First-principles data

crystal	symmetry	case	functional	remark	result
an extra Ru atom in amorphous HfSiO4	-	charge +3, Fermi level at mid-gap, mean over cells' lowest sites	HSE06 on r2SCAN geometries	not checked against measurements; a learned potential made the glass	solution energy relative to a free Ru atom -2.13 eV
AlTi	P4/mmm, #123	Pᵢ center, lowest-energy site, P coordinated by 4 Ti and 2 Al, relative to gas-phase P2	r2SCAN+rVV10 on rescaled r2SCAN geometries	not checked against measurements; run without spin, though r2SCAN would give the crystal moments	dissolution energy neglecting zero-point vibrations -0.18 eV; solution energy including r2SCAN zero-point energy -0.13 eV
MoSi₂	I4/mmm, #139	Al_Si center	optB86b-vdW on r2SCAN geometries	not checked against measurements; may not be converged with the cell's size	heat of solution of aluminum (references: bulk Al and bulk Si) 0.03 eV
an extra V atom in amorphous SiO2	-	charge +3, Fermi level at mid-gap, mean over cells' lowest sites	DFT-r2SCAN	not checked against measurements; a learned potential made the glass	formation energy with μ_V = E(bulk V) 5.21 eV; solution energy relative to a free V atom 0.56 eV
amorphous SiO₂ (OH/Si = 1/6, modeled as Si₃₆O₇₅H₆)	-	one CH4 molecule, deepest energy well in a single cell, centered 3.14 Å from the closest atom of the undisturbed matrix, with a closest contact of 2.69 Å between H and O	rev-vdW-DF2 on r2SCAN+rVV10 geometries	not checked against measurements; the glass is a bond-switching model	solution energy E_sol (gas-phase reference, negative = bound) -0.30 eV
Os	P63/mmc	Si on Os's site	optB86b-vdW on r2SCAN geometries	not checked against measurements	heat of solution of Si from bulk silicon 0.59 eV
additional copper atom in the amorphous Ge₂As₃Se₅ matrix	-	total cell charge 0, mean over cells of the lowest-energy site	r2SCAN+rVV10 on r2SCAN geometries	not checked against measurements; a learned potential made the glass; the guest binds to a flaw of the glass in some cells; charge or spin leaves the guest in some cells	formation energy with μ_Cu = E(bulk Cu) 0.22 eV; solution energy relative to a free Cu atom -3.92 eV
low-k organosilicate glass (SiCOH) with a 2:3 CH3:Si ratio (Si₂₇C₁₈O₄₅H₅₄ supercell)	-	one CO molecule, deepest energy well in a single cell, centered 3.08 Å from the closest atom of the undisturbed matrix, with a closest contact of 2.95 Å between O and H	rev-vdW-DF2 on r2SCAN+rVV10 geometries	not checked against measurements; the glass is a bond-switching model	solution energy E_sol (gas-phase reference, negative = bound) -0.22 eV
an extra Bi atom in amorphous Si3N4	-	charge -1, Fermi level at mid-gap, mean over cells' lowest sites	r2SCAN+rVV10 on r2SCAN geometries	not checked against measurements; a learned potential made the glass; the guest binds to a flaw of the glass in some cells	formation energy with μ_Bi = E(bulk Bi) 3.82 eV; solution energy relative to a free Bi atom 1.28 eV
Al₃Sc	Pm3̄m, #221	Nb_Sc center	optB86b-vdW on r2SCAN geometries	not checked against measurements	heat of solution of niobium (references: bulk Nb and bulk Sc) 0.80 eV
W	Im-3m	Na on W's site	DFT-r2SCAN	not checked against measurements	heat of solution of Na from bulk sodium 3.81 eV
Ti	P6₃/mmc, #194	one boron atom captured by a single vacancy, 12-fold Ti-coordinated B, including the cost of creating the vacancy, α-rhombohedral B reference state	PBEsol on rescaled r2SCAN geometries	not checked against measurements	dissolution energy neglecting zero-point vibrations 0.67 eV
La_i in a-SiCN:H ([H] = 39 at.%)	-	total cell charge 0, mean over cells of the lowest-energy site	PBEsol on r2SCAN geometries	not checked against measurements; the glass is a bond-switching model	formation energy with μ_La = E(bulk La) 0.14 eV; solution energy relative to a free La atom -4.61 eV
NNb	P6̄m2, #187	Co_Nb center	optB86b-vdW on r2SCAN geometries	not checked against measurements	heat of solution of cobalt (references: bulk Co and bulk Nb) 3.50 eV
AlCo	Pm3̄m, #221	B bound to the Co vacancy, B adjacent to 8 Al and 6 Co, including the cost of creating the vacancy, B₂H₆ as B source with H₂ as by-product, elemental reservoir for the removed Co	PBEsol on rescaled r2SCAN geometries	not checked against measurements; run without spin, though r2SCAN would give the crystal moments	dissolution energy neglecting zero-point vibrations 3.03 eV; solution energy including r2SCAN zero-point energy 2.64 eV
Si₄O₅N₂ in non-crystalline form	-	one He atom, deepest energy well in a single cell, centered 2.78 Å from the closest atom of the undisturbed matrix, with a closest contact of 2.80 Å between He and O	r2SCAN on r2SCAN+rVV10 geometries	not checked against measurements; a learned potential made the glass	solution energy E_sol (gas-phase reference, negative = bound) 0.02 eV
Cu	Fm3̄m, #225	W_Cu center	RPBE on r2SCAN geometries	not checked against measurements	heat of solution of W from bulk tungsten 2.15 eV
CMo₂	Pbcn, #60	Ruᵢ center	optB86b-vdW on r2SCAN geometries	not checked against measurements; a lower, disordered structure isn't counted	heat of solution of Ru from bulk ruthenium 5.23 eV
Si₂Ti	Fddd, #70	Inᵢ center	optB86b-vdW on r2SCAN geometries	not checked against measurements; it pushes an atom of Si off its site	heat of solution of In from bulk indium 3.85 eV
AlRu	Pm3̄m, #221	Li_Ru center, element-rich limits at μi = μi(pure element) or where a vacancy formation energy reaches zero, other compounds neglected	RPBE on r2SCAN geometries	not checked against measurements	dissolution energy of Li from bulk Li (Ru-rich) 0.51 eV; dissolution energy of Li from bulk Li (Al-rich) -0.75 eV
SiO₂ in non-crystalline form	-	one NH3 molecule, deepest energy well in a single cell, centered 2.22 Å from the closest atom of the undisturbed matrix, with a closest contact of 2.02 Å between N and Si	rev-vdW-DF2 on r2SCAN+rVV10 geometries	not checked against measurements; a learned potential made the glass	solution energy E_sol (gas-phase reference, negative = bound) -0.60 eV
PSG with a 1:8 P:Si atomic ratio (modeled as Si₃₂P₄O₇₄)	-	one H2O molecule, deepest energy well in a single cell, centered 2.3 Å from the closest atom of the undisturbed matrix, with a closest contact of 2.00 Å between H and O	PBE0-D3(BJ) on r2SCAN+rVV10 geometries	not checked against measurements; the glass is a bond-switching model	solution energy E_sol (gas-phase reference, negative = bound) -0.52 eV
HfN	Fm3̄m, #225	Ni_Hf center, element-rich limits at μi = μi(pure element) or where a vacancy formation energy reaches zero, other compounds neglected	PBEsol on r2SCAN geometries	not checked against measurements	dissolution energy of Ni from bulk Ni (Hf-rich) 3.03 eV; dissolution energy of Ni from bulk Ni (N-rich) 1.13 eV
an extra Co atom in organosilicate glass (SiCOH) with one methyl group to each Si	-	charge +2, Fermi level at mid-gap, mean over cells' lowest sites	DD-PBE0 on r2SCAN geometries	not checked against measurements; the glass is a bond-switching model	solution energy relative to a free Co atom -0.49 eV
Si₂N₂O in non-crystalline form	-	one Kr atom, deepest energy well in a single cell, centered 2.4 Å from the closest atom of the undisturbed matrix, with a closest contact of 2.65 Å between Kr and O	PBE0-D3(BJ) on r2SCAN+rVV10 geometries	not checked against measurements; a learned potential made the glass	solution energy E_sol (gas-phase reference, negative = bound) 1.27 eV
Mo	Im3̄m, #229	Hᵢ center, H absorbed from H₂ gas into its preferred site, coordinated to 4 Mo	RPBE on rescaled r2SCAN geometries	-	dissolution energy neglecting zero-point vibrations 0.73 eV; solution energy including r2SCAN zero-point energy 0.85 eV
excess Li atom in a SiC:H dielectric with 42% H	-	charge state +1, EF at midgap, averaged over the lowest-energy site of each cell	r2SCAN+rVV10 on r2SCAN geometries	not checked against measurements; the glass is a bond-switching model; the glass settled further in some cells	formation energy with μ_Li = E(bulk Li) 0.00 eV; solution energy relative to a free Li atom -1.62 eV
an extra Ba atom in hydrogenated amorphous silicon carbonitride (SiCN:H) with 39% H	-	charge 0, mean over cells' lowest sites	r2SCAN+rVV10 on r2SCAN geometries	not checked against measurements; the glass is a bond-switching model	formation energy with μ_Ba = E(bulk Ba) -1.47 eV; solution energy relative to a free Ba atom -3.66 eV
Ni3Si	Pm-3m	O trapped at a vacancy of Si, O next to 4 Ni, including the vacancy's formation, O taken from O2 gas, removed Si referred to the pure element	PBEsol on rescaled r2SCAN geometries	not checked against measurements	dissolution energy neglecting zero-point vibrations 3.59 eV; solution energy including r2SCAN zero-point energy 3.61 eV
AlMo₃	Pm3̄n, #223	Fᵢ center, F at its most stable position, relative to F₂ gas	r2SCAN+rVV10 on rescaled r2SCAN geometries	not checked against measurements	dissolution energy neglecting zero-point vibrations 1.02 eV; solution energy including r2SCAN zero-point energy 1.07 eV
additional zinc atom in the amorphous Al₃O₃N matrix	-	charge state +1, EF at midgap, averaged over the lowest-energy site of each cell	HSE06 on r2SCAN geometries	not checked against measurements; a learned potential made the glass; the glass settled further in some cells	solution energy relative to a free Zn atom 0.88 eV
NTi	Fm3̄m, #225	Si_Ti center, element-rich limits at μi = μi(pure element) or where a vacancy formation energy reaches zero, other compounds neglected	DFT-r2SCAN	not checked against measurements	dissolution energy of Si from bulk Si (Ti-rich) 3.06 eV; dissolution energy of Si from bulk Si (N-rich) 0.84 eV